DFT results

- O4TiV (Pmma): BEEF-vdW near-Fermi-level density of states (DOS, window half-width ≈ 0.4 eV) 0.314 states/eV per atom, spin polarization near E_F 94.32 %, highest spin magnetic moment among all atomic sites 1.036 μB
- Ir9Ta2Zr (P4/mmm): HSE near-Fermi-level density of states (DOS, window half-width ≈ 0.4 eV) 0.292 states/eV per atom
- La2Au4AgGa3 (C222), Li substituting for Au (site 2 of 3), 1 in 12: HSE near-Fermi-level density of states (DOS, window half-width ≈ 0.4 eV) 0.479 states/eV per atom
- Ir3Si (I4/mcm), Pb replacing Si, 1 in every 8 substituted: r²SCAN near-Fermi-level density of states (DOS, window half-width ≈ 0.4 eV) 0.558 states/eV per atom
- Mo3Rh5 (Amm2), neutral Mo vacancy (site 3 of 3), 32-atom cell: HSE near-Fermi-level density of states (DOS, window half-width ≈ 0.4 eV) 0.596 states/eV per atom
- Cu3Sn4Sr2Zn (C222), Al replacing Sn (site 1 of 3), 1 in every 12 substituted: GGA-PBEsol near-Fermi-level density of states (DOS, window half-width ≈ 0.4 eV) 0.354 states/eV per atom
- AlBa4Zn (P4/mmm): r²SCAN near-Fermi-level density of states (DOS, window half-width ≈ 0.4 eV) 0.886 states/eV per atom
- CHfSZr (P6_3mc), neutral Zr interstitial, cell size N_atoms = 32: HSE near-Fermi-level density of states (DOS, window half-width ≈ 0.4 eV) 0.244 states/eV per atom
- Hf6RuAl2 (P-62m): HSEsol near-Fermi-level density of states (DOS, window half-width ≈ 0.4 eV) 0.720 states/eV per atom
- OPdSc3 (Cmcm), neutral vacancy on the Sc sublattice (14-fold site), cell size N_atoms = 30: vdW-DF2 near-Fermi-level density of states (DOS, window half-width ≈ 0.4 eV) 0.865 states/eV per atom
- Cu2La2O5 (Pbam), Zr replacing Cu, 1 in every 8 substituted: optB88-vdW near-Fermi-level density of states (DOS, window half-width ≈ 0.4 eV) 0.204 states/eV per atom
- C15 CaPd2, Na replacing Ca, doped with 12.5% sodium: SCAN near-Fermi-level density of states (DOS, window half-width ≈ 0.4 eV) 0.453 states/eV per atom
- AsSc3Te3 (P2_1/m), Se replacing As, 1 in every 4 substituted: HSE near-Fermi-level density of states (DOS, window half-width ≈ 0.4 eV) 0.147 states/eV per atom
- Ge3Hf5 (P6_3/mcm), Be replacing Ge, 1 in every 12 substituted: r²SCAN near-Fermi-level density of states (DOS, window half-width ≈ 0.4 eV) 0.451 states/eV per atom
- Ti2HfCN2 (P-3m1), S substituting for N (site 3 of 3), 1 in 16: r²SCAN near-Fermi-level density of states (DOS, window half-width ≈ 0.4 eV) 0.342 states/eV per atom
- Ag9In2Sr3 (C2/m), Ca replacing Sr (18-fold site), 1 in every 6 substituted: GGA-PBEsol near-Fermi-level density of states (DOS, window half-width ≈ 0.4 eV) 0.420 states/eV per atom
- Ni3Sn (P6_3/mmc): vdW-DF3-opt2 near-Fermi-level density of states (DOS, window half-width ≈ 0.4 eV) 0.838 states/eV per atom
- HfCuAl2 (P4/mmm), neutral Cu-on-Hf antisite, 32-atom cell: HSE near-Fermi-level density of states (DOS, window half-width ≈ 0.4 eV) 0.295 states/eV per atom
- AlGa3N3P (P3m1), neutral vacancy on the N sublattice (site 2 of 6), cell size N_atoms = 48: mBEEF near-Fermi-level density of states (DOS, window half-width ≈ 0.4 eV) 0.100 states/eV per atom
- CuTaZn2 (P4mm), Li replacing Zn (next to 4 Ta and 8 Zn), 1 in every 16 substituted: GGA-PBEsol near-Fermi-level density of states (DOS, window half-width ≈ 0.4 eV) 0.436 states/eV per atom
- LaNi6Si4 (P-6m2), Ga replacing Si (9-fold site), 1 in every 12 substituted: LDA near-Fermi-level density of states (DOS, window half-width ≈ 0.4 eV) 0.566 states/eV per atom
- IrOTi3 (Cmcm), Mn replacing Ir, 1 in every 6 substituted: HSE12+SOC near-Fermi-level density of states (DOS, window half-width ≈ 0.4 eV) 0.337 states/eV per atom
- BaCu2MgSi2 (P-3m1), Zn replacing Cu, doped with 5.56% zinc: mTASK near-Fermi-level density of states (DOS, window half-width ≈ 0.4 eV) 0.377 states/eV per atom
- Zn2Al3 (P-3m1), Ga substituting for Al (next to 6 Al and 6 Zn), 1 in 21: HSE near-Fermi-level density of states (DOS, window half-width ≈ 0.4 eV) 0.304 states/eV per atom